DFT results

- (100) Ca3Ag2F8 surface (space group P2/m, monoclinic), film thickness 13.3 Å: DFT (LDA) (remark: doubtful: it includes the strain energy of another functional's geometry) specific surface energy 0.35 J/m^2
- TaNiP (space group Pnma), (010) surface, 7.1 Å film: PET-MAD-S 1.6 (machine-learned potential) specific surface energy 2.28 J/m^2